First-principles data

Formula & Symmetry & Functional & Result \\
\hline
FrPu2Cl6 & C2/m & r2SCAN+rVV10 & formation energy -2.40 eV per atom \\
Ba$_{2}$YO$_{4}$ & I4/mmm & r²SCAN & field gradient Vzz (Ba) -6.27 ×10²¹ V/m²; field gradient's asymmetry (Ba) 0.00; quadrupole coupling size (Ba) 35.8 MHz; highest NQR line (Ba) 17.9 MHz; field gradient Vzz (Y) 10.5 ×10²¹ V/m²; field gradient's asymmetry (Y) 0.00 \\